At the GGA-PBEsol level, a neutral B interstitial defect (B_i) in MgGa12 in #204 (52-site supercell) (remark: doubtful: the cell's symmetry or starting geometry may have kept it from a lower structure) shows a maximum atomic displacement in the host lattice of 0.228 Å.
At the r2SCAN+rVV10 level, SrMg2Sn2 in #129 shows an E_form of -0.51 eV atom⁻¹.
At the TM level, Sr3Mn2FeO9 in #156 shows an average DOS within approximately ±0.4 eV of the Fermi level of 0.204 states/eV per atom, a degree of spin polarisation around E_F of 53.00 % and a largest atomic spin magnetic moment of 2.978 μB.
At the r2SCAN+D3(BJ) level, a sheet of TiSn3S2Se6 in Cm (1 layer) shows an E_form of -0.59 eV atom⁻¹.